Computed values

Task: estimate the PBEsol+DMFT result for Rh2Ru (space group Immm).
Answer: long-time d-shell moment in the paramagnet (maximum over sites) 0.155 μB, largest instantaneous d-electron local moment 1.627 μB and effective mass enhancement 1.211

Task: estimate the PBEsol+DMFT result for Hf2RhPt3 (space group P4mm).
Answer: long-time d-shell moment in the paramagnet (maximum over sites) 0.120 μB, largest instantaneous d-electron local moment 1.197 μB and effective mass enhancement 1.049

Task: estimate the PBEsol+DMFT result for RhScTe (space group F-43m) (+0.75% biaxial strain in the (001) plane).
Answer: long-time d-shell moment in the paramagnet (maximum over sites) 0.015 μB and largest instantaneous d-electron local moment 1.104 μB

Task: estimate the PBEsol+DMFT result for HfCo3B (space group Pm-3m).
Answer: long-time d-shell moment in the paramagnet (maximum over sites) 0.081 μB, largest instantaneous d-electron local moment 1.395 μB and effective mass enhancement 1.398